Computed values

Sn3CGe2 (I-4m2) by MACE-MPA-0 (machine-learned potential) (remark: without LO-TO splitting) => highest zone-center phonon 396 cm-1
ZnCd4S2Te3 (R3m) by MACE-MPA-0 (machine-learned potential) (remark: without LO-TO splitting) => highest zone-center phonon 258 cm-1